A B-on-N substitution (BN) (next to 2 Hf and 4 Zr) in tetragonal ordered Hf<sub>0.5</sub>Zr<sub>0.5</sub>N (#123) (1 in 16) was studied in WC (remark: doubtful: it includes the strain energy of another functional's geometry), where its substitution energy equals 2.67 eV.